Simulation summary

- C₉H₈BrNO (space group P-1), external pressure of 4 GPa: GLLB-SC theoretical band-gap energy 4.2 eV
- RhCu7 (space group P-6m2), at 10 GPa: GFN1-xTB (tight binding) mean atomic volume 14 Å^3/atom
- In2GaP2As (space group I4mm): DFT (LDA) enthalpy of formation 0.0 eV atom⁻¹
- B8 BaO, (11-20)-plane biaxial strain: -2.4%: DFT-PBEsol threshold energy for strong absorption (10 per micrometer) 3.666 eV, reflectivity R(λ = 589 nm) 16.41 %, index of refraction n for 589 nm light 2.362, extinction coefficient at 589 nm 0.000, index of refraction n for 193 nm light 2.368, extinction coefficient at 193 nm 1.231; vs measured: unstrained BaO (Fm-3m): refractive index = 1.98 (at 589 nm, made by fusion)